First-principles data

HSE06 predicts that the Fe interstitial in alpha-quartz silicon dioxide (space group P3$_{2}$21) (charge +2, spin 2, about C1 symmetry, nucleus: O with 2 Si at 1.64 to 1.66 Å, 2.46 Å from the atom with the most spin) has a principal component of A(¹⁷O) with the smallest absolute value of -3.87 MHz, a principal component of A(¹⁷O) with the second-largest magnitude of -4.00 MHz, an oxygen-17 hyperfine interaction tensor eigenvalue farthest from zero of -8.67 MHz and a core correction A$_{1c}$ to the ¹⁷O Fermi-contact hyperfine coupling of 0.71 MHz.
HSE06 gives a Sc atom occupying a Hf lattice site in baddeleyite-type hafnium dioxide (charge 0, spin 1/2, about C1 symmetry, nucleus: O with 3 Hf at 2.03 to 2.16 Å, 2.77 Å from the atom with the most spin) (remark: a lower, rearranged state exists) a principal component of A(¹⁷O) with the smallest absolute value of 0.44 MHz, a principal component of A(¹⁷O) with the second-largest magnitude of 0.85 MHz, an oxygen-17 hyperfine interaction tensor eigenvalue farthest from zero of -26.0 MHz and a core correction A$_{1c}$ to the ¹⁷O Fermi-contact hyperfine coupling of 7.45 MHz.